Simulation summary

With PBEsol, we obtain for AgSn2 [I4/mmm] an electronic DOS in a window of about ±0.4 eV centered on the Fermi energy of 0.391 states/eV per atom.
Calculations on PtCoZr4 [P4/mcc] with HSE03 yield an electronic DOS in a window of about ±0.4 eV centered on the Fermi energy of 0.947 states/eV per atom.
Calculations on Cd_Ag (site 1 of 2) in TiCrAgS4 [P2/m] (1-in-4 replacement) with mBEEF (remark: doubtful: the moment doesn't fit the electron count, so bands are partly filled on this k-mesh) yield a net μ_spin per cell of 11.89 μ_B and a highest spin moment of any atom of 2.897 μ_B.
Calculations on Pt3TeS5 [Cm] with vdW-DF-C09 yield an electronic DOS in a window of about ±0.4 eV centered on the Fermi energy of 0.181 states/eV per atom.
With r²SCAN+rVV10, we obtain for In2AlPdRhPtZr3 [Pm] (remark: doubtful: it includes the strain energy of another functional's geometry) an enthalpy of mixing ΔH_mix from the Amm2 end members Zr3Rh2PdAlIn2 and Zr3Pt2PdAlIn2 of -8.163 meV per atom.
With r²SCAN+rVV10, we obtain for Mg substituting for Mn in Mn3Al9Si [P63/mmc] (1 in 6) an energy of substitution of 2.4 eV.
With HSE06, we obtain for the (100) surface of Ga2AlNP2 [I-4m2] (3.6 Å film) an ionization energy of 5.7 eV.
With PBEsol, we obtain for Ba_Rb in RbICl [P-1] (1-in-10 replacement) an energy of substitution of -1.8 eV.
With HISS, we obtain for the (100) surface of CoNb8 [I4/mmm] (19.2 Å slab) a theoretical VBM–CBM gap of 0.0 eV.
With PBEsol, we obtain for Al_Co in Ga4CoCa [P21/m] (1-in-4 replacement) an electronic DOS in a window of about ±0.4 eV centered on the Fermi energy of 0.418 states/eV per atom.
With HSE06, we obtain for ZrHf2N4 [Cmcm] a formation enthalpy of -1.8 eV/atom.
With r2SCAN, we obtain for the (101) surface of RuCaAsF [P4/nmm] (10.8 Å slab) a mean nearest-neighbor separation of 2.363 Å, a film thickness measured between the outermost atomic centers of 10.27 Å and a shortest nearest-neighbor distance of 2.302 Å.
Calculations on In5TiSc4 [P4/mmm] with PBEsol yield a spin polarisation near the Fermi level of 29.93 %, a Voigt–Reuss–Hill shear modulus of 46.85 GPa, a Young's modulus E in the Hill approximation of 117.7 GPa, a stiffness matrix element C11 of 122.9 GPa, a stiffness matrix element C12 of 52.21 GPa and a stiffness matrix element C13 of 62.02 GPa.
Calculations on Pt2K3O4 [Cmcm] with PBEsol yield an electronic DOS in a window of about ±0.4 eV centered on the Fermi energy of 0.489 states/eV per atom.
Calculations on the (110) surface of MnO2 [I4/m] (13.7 Å film) with HISS (remark: not the ground state) yield a highest spin moment of any atom of 2.804 μ_B.
With rVV10, we obtain for NiInGe [F-43m] a theoretical VBM–CBM gap of 0.0 eV.
Calculations on the (010) surface of WRu6Al5 [Cmmm] (19.0 Å film) with HSE06 yield a work function Φ of 4.7 eV.
With LDA, we obtain for NiPt2Co [Pmm2] a theoretical VBM–CBM gap of 0.0 eV.
Calculations on a (110)-cut slab of Pd3NbZr4 (≈7 Å thick, Pd → Ni substitution at the outermost Pd sites) with HSE06 yield an electronic DOS in a window of about ±0.2 eV centered on the Fermi energy of 0.895 states/eV per atom.
Calculations on Al3PtCo2 [P4/mmm] with HSE06 (remark: doubtful: it includes the strain energy of another functional's geometry) yield a formation enthalpy of -0.6 eV/atom.
Calculations on La2CoPdGe2N2 [P-4m2] with PBEsol yield a theoretical VBM–CBM gap of 0.0 eV.
With HSE06, we obtain for Ga2AuLa [Cmcm] an elastic-constant Debye temperature T_D of 266.3 K.
Calculations on P substituting for Se (site 6 of 6) in TiSnTaSe6 [P3m1] (1 in 24) with TASK yield an electronic DOS in a window of about ±0.4 eV centered on the Fermi energy of 0.286 states/eV per atom.
With HSE06+D3, we obtain for Zr3S5Te [R3] a theoretical VBM–CBM gap of 1.4 eV.
Calculations on the (010) surface of InTl4I5 [Immm] (10.3 Å slab) with PBEsol yield a surface energy γ of 0.1 J/m2.
With r²SCAN+SOC, we obtain for the (101) surface of Zn4Cu5Ag [P4/mmm] (11.4 Å slab) a work function Φ of 4.2 eV.
Calculations on Bi substituting for Te in Cd2HgSe2Te [Imm2] (1 in 5) with PBEsol yield an energy of substitution of 1.6 eV.
With HSE06, we obtain for Zn_Ga in gallium niobate [C2/m] (doped with 25% zinc) an a of 12.65 Å, a b lattice parameter of 3.783 Å, a lattice constant c of 6.657 Å, a mean distance between the dopant and its 6 nearest neighbours of 2.131 Å and a ΔV_atom/V_atom of 1.956 %.
Calculations on Mg_Fe in alpha-iron (1-in-32 replacement) with r2SCAN yield an a of 2.878 Å, a mean distance between the dopant and its 8 nearest neighbours of 2.551 Å and a ΔV_atom/V_atom of 1.142 %.
With PBEsol, we obtain for W_Mo (site 1 of 3) in Mo3Ti5N4 [Pmm2] (1-in-6 replacement) an energy of substitution of 0.3 eV.
With r2SCAN, we obtain for Ge_C (site 4 of 4) in TiSi6C7 [Imm2] (doped with 7.14% germanium) a theoretical electronic gap between occupied and empty levels of 0.132 eV.
With HISS, we obtain for Cu4La5P4O4Cl2 [I4/mmm] an electronic DOS in a window of about ±0.4 eV centered on the Fermi energy of 0.138 states/eV per atom.